Simulation summary

Calculations on Ca2HfVO6 (P21/c) with r²SCAN+U yield an average Bader charge of Ca of 1.60 e, an average Bader charge of Hf of 2.65 e, an average Bader charge of V of 2.25 e and an average Bader charge of O of -1.35 e. With r2SCAN, we obtain for Ge2 La1 Ni1 Zn1 (P4/nmm, #129) a calculated band gap of 0.00 eV. With r²SCAN + spin-orbit coupling, we obtain for Cl8 Li2 Sr1 Zr1 (P-1, #2) a hole-band spin splitting of 0.00 meV, a VB spin-splitting coefficient α of 0.00 eV Å, a conduction band spin-splitting energy of 0.00 meV and a SOC-induced spin-splitting parameter α (conduction band) of 0.00 eV Å. With r2SCAN, we obtain for In1 La1 Rh1 (C2/m, #12) a 5d-projected local density of states at the Fermi level per eV per lanthanum atom of 0.42, a 4f-projected local density of states at the Fermi level per eV per lanthanum atom of 0.071, a 4d-projected local density of states at the Fermi level per eV per rhodium atom of 0.41, a 5s-projected local density of states at the Fermi level per eV per indium atom of 0.035 and a 5p-projected local density of states at the Fermi level per eV per indium atom of 0.52.